Computed values

RPBE on r2SCAN+rVV10 geometries predicts that a shorted capacitor of wurtzite Zn0.67Mg0.33O (0001) between Rh(111) electrodes (8 cation planes thick, ordered alloy with zigzag chains of the rarer cation, fcc Rh strained to fit the film, abrupt single-domain model) (remark: not checked against measurements; a band edge is near the Fermi level in r2SCAN+rVV10, so carriers may spill into the film) has an out-of-plane electric field E_z inside the film (negative if antiparallel to P) of 3.1 MV/cm.